Simulation summary

r²SCAN+rVV10 predicts that LiH4IO6·H2O [P-1] has an enthalpy of formation of -0.97 eV/atom.

r2SCAN meta-GGA predicts that KNa4GaO4 [Pbca] has an enthalpy of formation of -1.71 eV/atom.

r2SCAN meta-GGA gives ZrFePd6 [P4/mmm] an enthalpy of formation of -0.50 eV/atom.

r2SCAN meta-GGA predicts that CaAuSi2 [P21/m] has an enthalpy of formation of -0.50 eV/atom.

r²SCAN+rVV10 gives SrCuMnTe3 [P21/m] an enthalpy of formation of -0.83 eV/atom.

r2SCAN meta-GGA gives BaNiGe [Pnma] an enthalpy of formation of -0.55 eV/atom.

r²SCAN+U+rVV10 predicts that MgFe2Cl8 [C2/m] has an enthalpy of formation of -1.29 eV/atom.

r2SCAN meta-GGA gives V7P4 [C2/m] an enthalpy of formation of -0.91 eV/atom.

r2SCAN meta-GGA gives Y3ZnN [Pnma] an enthalpy of formation of -0.98 eV/atom.

r2SCAN meta-GGA predicts that TiFeNiIr [Pmmm] has an enthalpy of formation of -0.49 eV/atom.

r2SCAN meta-GGA predicts that Au5In [Cmmm] has an enthalpy of formation of -0.09 eV/atom.

r2SCAN meta-GGA predicts that Fr2Al2Sb2O7 [P-3m1] has an enthalpy of formation of -2.29 eV/atom.

r2SCAN meta-GGA predicts that Pa(SO4)3 [P63/m] has an enthalpy of formation of -1.77 eV/atom.

r2SCAN meta-GGA gives Zr6CP2 [C2/m] an enthalpy of formation of -1.04 eV/atom.

r2SCAN meta-GGA predicts that Li5ScCl8 [Cmmm] has an enthalpy of formation of -2.17 eV/atom.

r2SCAN meta-GGA predicts that Cr3Pd12Cu [P4/mmm] has an enthalpy of formation of -0.13 eV/atom.